When tetragonal Al₄Co₃Li₂ (No. 139) is calculated with r2SCAN meta-GGA, the highest magnetic moment on any atom is 0.71 μB, the net magnetization is 0.00 T, the unsigned degree of spin polarisation at EF is 0.00 % and the magnetic energy difference ΔE = E_other − EFM (lowest-energy other order) is -8 meV per magnetic atom.
When rhombohedral Os₃ReTa₃Lu (No. 166) is calculated with r2SCAN meta-GGA, the modulus of rigidity (G) is 135 GPa and the elastic modulus (E) is 346 GPa.